{"compound": "SrLaMgTaO6", "space_group": "Pc", "method": "HSE", "calculated energy band gap [eV]": 5.82}